formula & space group & system & functional & remark & substitution energy E_sub [eV] \\
\hline
ScAl5N6 & R3 & O substituting for N (site 4 of 4), 1 in 12 & PBE & - & -0.2 \\
half-Heusler TiPtGe & - & Ni replacing Pt, substituted fraction x = 1/8 & PBE & - & 0.7 \\
LaCl3 & P-3 & S substituting for Cl, 1 in 18 & WC & doubtful: it includes the strain energy of another functional's geometry & 2.9 \\
orthorhombic WC (tungsten monocarbide) & Immm & Ge replacing C, -1.5% (110) epitaxial strain, dopant fraction 1/16 & r2SCAN & - & 3.8 \\